First-principles data

At the r2SCAN level, the (100) surface of RbLi2F3 in Immm (7.7 Å film) shows a surface formation energy of 0.5 J/m^2.